Computed values

Q: What does rev-vdW-DF2 give for an ordered monolayer of the thiol C6HF5S (R-SH → RS* + ½ H2, R = pentafluorophenyl) on bare W(110) surface (molecules packed at 2.83 per nm², 1 to a cell) (remark: not checked against measurements; a packing with broken molecules is lower, so the layer may not last)?
A: The monolayer formation energy per molecule from the uncoated substrate and the vapor (negative values favorable) is -2.68 eV and the reaction energy per unit area relative to the uncoated surface and gas-phase molecules (negative = favorable) is -7.6 eV/nm².

Q: What does transition-state theory on r2SCAN+rVV10 give for the reaction Ge-Se + NH3 → Ge-NH2 + H-Se of one molecule with one Ge-Se bond in amorphous GeSe (at one 2.4 Å bond picked as typical, with the attacked Ge bonded to 2 Se and 2 Ge, and the leaving Se to 2 Ge at an angle of 96° to the bond) (remark: not checked against measurements; a learned potential made the glass; other bonds change too; may be several orders of magnitude too high; the highest of 2 saddles; rough, as the saddle's unstable mode wasn't resolved; the attacked bond doesn't fully break; no tunnelling or back reaction)?
A: The decadic logarithm of the rate in s⁻¹, normalised per bond, with the dissolved molecules in equilibrium with 1 bar of gas at 25 °C is -22.8.

Task: estimate the PBEsol on r2SCAN geometries result for Rh diffusing by the vacancy mechanism in IrSi [#62] (Rh on an Si site next to an Si vacancy, the lowest-energy complex having Rh shifted to Ir's site, axis order b < a < c, μ limits set by elemental references or spontaneous vacancies, other phases excluded) (remark: the same calculation in r2SCAN missed its lab check; an upper bound; diffusion in real samples may be far faster).
Answer: diffusion activation energy at the equilibrium vacancy concentration under Ir-rich conditions 2.51 eV and diffusion activation energy at the equilibrium vacancy concentration under Si-rich conditions 3.97 eV

Q: What does r2SCAN-D4/SMD//B3LYP-D4 give for B–O scission by H3PO4(aq) + H3O⁺(aq) in borosilicate glass modeled as the B(OH)2–OSi(OH)3 cluster (associative route in 1 M pre-associated etchant with 3 extra explicit solvent waters) (remark: this method missed its lab check; the change with temperature is unreliable)?
A: The log10(k_Eyring/s⁻¹) per bond at 80 °C with 1 mol/L pre-associated etchant is 2.5 and the log10(k_Eyring/s⁻¹) per bond at 160 °C with 1 mol/L pre-associated etchant is 2.3.

Q: What does r2SCAN+rVV10 give for an O atom (in C9H21O3Ti; bonded to C and Ti) of the adsorbed product of the step Ti(OiPr)4 → Ti(OiPr)3* + OiPr* on bare anatase TiO2(101) (coverage 0.86 per nm²) (remark: the product may have lower forms)?
A: The O-C bond distance is 1.41 Å, the O-Ti bond distance is 1.77 Å and the vertical position with respect to the top non-H surface atom prior to adsorption is 2.9 Å.

Q: What does RPBE//rev-vdW-DF2 give for the surface step Si2H6* + I* → SiH3SiH2* + HI* on the Si-terminated NbSi2(10-12) surface carrying 5.2 preadsorbed I per nm² (supercell area of 1.53 nm²) (remark: the layer rearranges into a higher form than its reference, and a lower one may exist; the barrier may be too high, as the path starts above the reactants' lowest state)?
A: The E_a,rev (from separately adsorbed products) is 3.06 eV.

Task: estimate the DFT (PBEsol) result for boron atoms inserted at random interstitial positions in RuAl [#221] (defect-to-lattice-site ratio 2.8:100).
Answer: RMS atomic displacement from lattice sites 0.13 Å, largest principal strain against the perfect crystal at equal volume, in any cell, uncertain by up to 2 points 0.4 %, mean number of aluminum neighbours around an interstitial 2 and mean number of ruthenium neighbours around an interstitial 4

Q: What does r2SCAN+rVV10//rev-vdW-DF2 give for adsorbed CH3O on the (100) surface of rhodium (supercell area of 1.16 nm²) (remark: a forced packing, past saturation)?
A: The coverage-dependent average formation energy per adsorbate, θ = 11.2 nm⁻², relative to CH4, H2O and H2 in the gas phase is 1.33 eV.

Q: What does DFT (r2SCAN) give for NbAl3 [#139] (D022 lattice held at a constant hydrostatic tension of 2 GPa and strained in tension along [001], other stresses relaxed, stress and strain counted from the hydrostatically loaded state) (remark: past the first instability in r2SCAN)?
A: The lateral strain ε_lat parallel to [100] at 17.5% axial extension is -1.1 %, the lateral strain ε_lat parallel to [100] at 20% axial extension is -1.2 %, the lateral strain ε_lat parallel to [100] at 22.5% axial extension is -1.3 %, the lateral strain ε_lat parallel to [100] at 25% axial extension is -1.4 %, the lateral strain ε_lat parallel to [100] at 27.5% axial extension is -1.5 % and the lateral strain ε_lat parallel to [100] at 30% axial extension is -1.5 %.

Q: What does optB88-vdW//rev-vdW-DF2 give for the elementary step Al(CH3)F2* + * → AlF2* + CH3* on Al-terminated NiAl(100) (remark: this method puts whole depositions too far uphill)?
A: The energy of reaction with all species adsorbed separately is 0.16 eV.

Task: estimate the RPBE-D3//r2SCAN+rVV10 result for atomic N adsorbed on α-quartz SiO2(10-10) with 7.6 vicinal silanols per nm² (coverage 0.76 per nm²) (remark: the same calculation in r2SCAN+rVV10 missed its lab check; at best metastable, as a reacted form is lower in r2SCAN+rVV10; a bond of the surface opens).
Answer: adsorption energy E_ads (negative = exothermic) -0.39 eV and binding energy relative to ½ N2 (negative = more stable than ½ N2) 4.67 eV

Task: estimate the DD-PBE0 on HSE06 geometries result for the Fe–B complex (Fe_{Ga}–B_{Ga}) in GaN (charge 0, spin 5/2, about C1 symmetry, nucleus: Ga with 4 N at 1.94 to 1.95 Å, 3.22 Å from the atom with the most spin).
Answer: site spin magnetisation (Voronoi-cell integration) 0.010 electrons